First-principles data

LaMg2InGa (space group I4mm) / r²SCAN / mean La Bader volume 26.3 Å³ / mean Mg Bader volume 8.3 Å³ / mean In Bader volume 43.0 Å³ / mean Ga Bader volume 37.9 Å³
Ti6NbMo2 (space group P-3m1, #164) / r²SCAN / ε″ (interband, 0.5 eV) 121 / ε″ (interband, 0.75 eV) 67 / ε″ (interband, 1 eV) 47 / ε″ (interband, 1.25 eV) 40 / ε″ (interband, 1.5 eV) 34 / ε″ (interband, 2 eV) 22